First-principles data

compound	symmetry	functional	remark	result
Sb2InSn	#65	PBEsol	-	density of states within about 0.4 eV of the Fermi level 0.528 states/eV per atom; highest zone-centre vibration of the computed cell 136.9 cm⁻¹
WLi2NaF6	#148	MS1	doubtful: it includes the strain energy of another functional's geometry	formation energy -2.28 eV per atom
SnIn2MgO6	#187	HSE06	-	formation energy -1.73 eV per atom
HgKTe	#12	MACE-MPA-0 (machine-learned potential)	-	bulk modulus 16 GPa
Mg6Si2NF	#225	WC	-	volume 15.9 Å³ per atom
NaLaNiCuAs2	P-6m2	PBEsol+DMFT	-	largest lasting moment of a d shell in the paramagnet 0.123 μB; largest instantaneous moment of a d shell 0.997 μB; mass enhancement of the quasiparticles 1.298
Zn2Cd2SSe3	#160	PET-OMAD-S (machine-learned potential)	-	lowest optical phonon at the zone centre (negative if imaginary) 29.14 cm⁻¹
Cu6Ag6RuCo3	#6	HSE06	-	calculated band gap 0.00 eV